Calculated properties

r2SCAN predicts that ordered Cd0.8Zn0.2S (I-4) has a ΔE_f of -0.83 eV/atom.
PBEsol predicts that In8Al (I4/mmm) has a ΔE_f of 0.05 eV/atom.
PET-OMat-S (machine-learned potential) gives Lu3NiGa2Ge3 (P-62m) a ΔE_f of -0.57 eV/atom.
r²SCAN-L gives Ag6SnSb (P-6m2) a ΔE_f of 0.04 eV/atom.
r2SCAN predicts that ScPd2Sn (P63/mmc) has a ΔE_f of -0.85 eV/atom.
PBEsol gives AgInGeO4 (I-4) a ΔE_f of -1.25 eV/atom.
SevenNet-l3i5 (machine-learned potential) gives KPbBi (P63mc) a ΔE_f of -0.30 eV/atom.
PET-OMAD-S (machine-learned potential) predicts that Li3SbS4 (Pmn21) has a ΔE_f of -0.85 eV/atom.
r2SCAN predicts that SrCaNiZn (R3m) has a ΔE_f of -0.16 eV/atom.
r2SCAN predicts that Ti5Ni4Pd2Al (Imm2) has a ΔE_f of -0.48 eV/atom.
r2SCAN gives Sc5SeS5 (C2/m) a ΔE_f of -2.16 eV/atom.
r²SCAN+rVV10 gives K2MnI6 (Fm-3m) (remark: doubtful: it includes the strain energy of another functional's geometry) a ΔE_f of -1.24 eV/atom.
WC predicts that Ba2HgAsP (Cmc21) (remark: doubtful: it includes the strain energy of another functional's geometry) has a ΔE_f of -0.90 eV/atom.
PBEsol+D3(BJ) gives Rb4CdP2 (R-3m) a ΔE_f of -0.32 eV/atom.
PBEsol gives WCo2Ni (I4/mmm) a ΔE_f of -0.08 eV/atom.
optB88-vdW predicts that NbZnGa (P4/nmm) (remark: doubtful: it includes the strain energy of another functional's geometry) has a ΔE_f of -0.18 eV/atom.
r2SCAN predicts that Sc2TaNbPd12 (I4/mmm) has a ΔE_f of -0.68 eV/atom.
PBEsol gives Li4ZnN2 (R-3m) a ΔE_f of -0.45 eV/atom.
rVV10 gives Sn5S6Se4 (C2/m) a ΔE_f of -0.41 eV/atom.
r2SCAN gives RhPtCu4 (P4/mmm) a ΔE_f of -0.03 eV/atom.
HSE06 gives YAgCu (I4mm) (remark: doubtful: it includes the strain energy of another functional's geometry) a ΔE_f of -0.25 eV/atom.
PET-OMAD-S+D3(BJ) (machine-learned potential) predicts that ordered GaTe0.5S0.5 (C2/m) has a ΔE_f of -0.45 eV/atom.
r2SCAN predicts that MoRu3Ni2 (Amm2) (remark: doubtful: it includes the strain energy of another functional's geometry) has a ΔE_f of 0.08 eV/atom.
r2SCAN predicts that ScAl5N6 (P31m) has a ΔE_f of -1.65 eV/atom.